Calculated properties

When Sc2BC2 (I4/mmm) (r2SCAN structure) is calculated with r2SCAN + Boltzmann transport with a constant mean free path (remark: this method missed its lab check; a component's sign depends on the scattering that is assumed; the bands' parts of the mean Hall coefficient nearly cancel, so unequal scattering could change even its sign), the ordinary low-field Hall coefficient R$_{H}$ for B ∥ a at 295 K (negative for electrons) is 0.146 ×10⁻¹⁰ m³/C, the low-field ordinary Hall coeff. (295 K, B ∥ c, n-type negative) is -1.03 ×10⁻¹⁰ m³/C and the ordinary R$_{H}$ at 295 K (low-field limit, directional average, negative if electron-like) is -0.248 ×10⁻¹⁰ m³/C. When orthorhombic RuYB$_{2}$ (Pnma) (relaxed using the r2SCAN functional, b the shortest axis and c the longest) is calculated with HSE06 + Boltzmann transport with a constant relaxation time (remark: the same calculation in r2SCAN missed its lab check on Hall coefficients for a constant mean free path), the ordinary low-field Hall coefficient R$_{H}$ for B ∥ a at 295 K (negative for electrons) is 6.23 ×10⁻¹⁰ m³/C, the ordinary Hall effect (OHE) coefficient in a weak b-axis magnetic field at 295 K (negative for electrons) is 8.12 ×10⁻¹⁰ m³/C, the low-field ordinary Hall coeff. (295 K, B ∥ c, n-type negative) is 6.02 ×10⁻¹⁰ m³/C and the ordinary R$_{H}$ at 295 K (low-field limit, directional average, negative if electron-like) is 6.79 ×10⁻¹⁰ m³/C. We ran r2SCAN + Boltzmann transport with a constant mean free path on Mg2Ni3P (R-3m) (r2SCAN structure) (remark: this method missed its lab check; so anisotropic that a polycrystal's value can lie far from the mean) and found that its ordinary low-field Hall coefficient R$_{H}$ for B ∥ a at 295 K (negative for electrons) is -2.65 ×10⁻¹⁰ m³/C, its low-field ordinary Hall coeff. (295 K, B ∥ c, n-type negative) is -5.10 ×10⁻¹⁰ m³/C and its ordinary R$_{H}$ at 295 K (low-field limit, directional average, negative if electron-like) is -3.47 ×10⁻¹⁰ m³/C. We ran HSE06 + Boltzmann transport with a constant mean free path on tetragonal CdPd$_{5}$Se (P4/mmm) (at the r2SCAN equilibrium geometry) (remark: the same calculation in r2SCAN missed its lab check; a component's sign depends on the scattering that is assumed) and found that its ordinary low-field Hall coefficient R$_{H}$ for B ∥ a at 295 K (negative for electrons) is 5.51 ×10⁻¹⁰ m³/C, its low-field ordinary Hall coeff. (295 K, B ∥ c, n-type negative) is -3.16 ×10⁻¹⁰ m³/C and its ordinary R$_{H}$ at 295 K (low-field limit, directional average, negative if electron-like) is 2.62 ×10⁻¹⁰ m³/C.